Computed values

formula; space group; system; functional; 4-phonon scattering normalised by total scattering for heat-transporting modes at 800 K (phonon Boltzmann equation, HSE06 hybrid DFT) [%]; thermal-conductivity-weighted median phonon mean free path at 800 K from HSE06 BTE calculations [nm]
HfTe4; P4/mcc; temperature: 800; HSE06; 7.0; 17.6